According to SevenNet-l3i5 (machine-learned potential), Pt₄ZnLa [Cmmm] (remark: doubtful: the cell and its end members may not have kept one structure) has a mixing enthalpy with respect to P6/mmm LaZn₅ and P6/mmm LaPt₅ of -130.9 meV/atom.